First-principles data

According to r²SCAN, an ultrathin sheet of BiSbTe3 has a VBM depth below vacuum of 5.4 eV.